Calculated properties

Li2CaTiO4 in I-42m by hybrid DFT (HSE06) → magnetic moment 0.0 μB/atom
Ca3SbN in Pm-3m, cubic, neutral nitrogen vacancy defect, nitrogen chemical potential at its upper limit by DFT (r2SCAN) → formation energy 3.2 eV
Ga(SH)S in Pca21, orthorhombic, (010) slab, atoms: as cut by band alignment in G0W0 (on r2SCAN's bands) → ionisation energy by G0W0 7.05 eV, electron affinity by G0W0 2.90 eV
KSrBi2 in C2/m, monoclinic, (100) slab by DFT (r2SCAN) → surface energy 0.2 J/m2
C14 YMg2 in P63/mmc, (10-10) surface by DFT (r2SCAN) → surface energy 1.0 J/m2
AgSc5S8 in F-43m, cubic by DFT (r2SCAN) → volume 22 Å³/atom
ordered CoSn0.0625Si0.9375 in Fm-3m, cubic, (111) slab by DFT (r2SCAN) → surface energy 1.1 J/m2
FeNi7 in Fm-3m, cubic, (111) slab by DFT (r2SCAN) (remark: on the FeNi3 side of (111), C next to Ni, O to Fe and Ni, at a higher saddle than the lowest, with the bond at 1.70 Å) → transition-state energy for splitting CO2 in r2SCAN 0.21 eV
Y3BiTe2 in Immm, orthorhombic, temperature: 1200 by PET-MAD, by classical dynamics at 300 K → linear thermal expansion at 300 K in dynamics under a universal potential 14.8 10⁻⁶/K
magnesite (MgCO3) in R-3c by DD-RSH-CAM → calculated excess of the least direct gap over the band gap by DD-RSH-CAM 0.36 eV
Ag8GeAs7Se16 in P-1 by r2SCANh → formation energy -0.1 eV/atom
SrIn2Te2Se2 in F222, orthorhombic by G0W0 with spin-orbit coupling → calculated band gap 2.4 eV
Zr3Fe4Si4 in Immm, orthorhombic by r2SCAN+rVV10 → magnetic moment 0.0 μB/atom
Ca2ZrTiSi2O10 in P-1 by derived from HSE06, and from the study of self-trapping (r2SCAN, with the carrier's self-interaction removed), with any spin-orbit correction → calculated band gap, with any spin-orbit shift, less the depth of the self-trapped electron's level 3.18 eV
ZnAlAsTe in R3m, rhombohedral, (01-18) slab by r2SCAN+rVV10 → surface energy 0.7 J/m2
ScAuGe in P63mc, (10-11) surface by DFT-PBEsol → surface energy 1.4 J/m2
Sb2Te2S in R-3m, rhombohedral by hybrid DFT (HSE06) → calculated least direct gap 0.50 eV, calculated band gap with spin-orbit coupling 0.20 eV
rubidium tetraperoxoniobate in I-42m, tetragonal by hybrid DFT (HSE06) → calculated band gap 4.7 eV
rhombohedral C60 polymer (C) in R-3m, Al on C's site by r2SCAN+rVV10, against HSE06's band edges → defect's acceptor level, above the valence-band top 0.99 eV, defect's deepest level, from the nearer band edge 0.33 eV, peak of the defect's emission 0.91 eV, defect's classical barrier to capture 2.55 eV
BiCuTe2 in Pnma, orthorhombic by hybrid DFT (HSE06) → calculated band gap 0.7 eV
Li4Ni5Co3O16 in Cm, monoclinic by r2SCAN+U → volume 9 Å³/atom
Mg8Ga16Te16Se15S in P1 by HSEsol → formation energy -0.7 eV/atom
Sc3HgN in Pm-3m, cubic, (210) slab by r2SCAN+rVV10 → surface energy 2.1 J/m2
CaNbO4 in P-1, triclinic, hafnium-for-niobium substitution by r2SCAN, against HSE06's band edges → defect's acceptor level, above the valence-band top 1.72 eV, defect's deepest level, from the nearer band edge 1.72 eV